1. ScCu2GaO4 in P-3m1: HSE06 hybrid DFT calculated minimum direct band gap 3.348 eV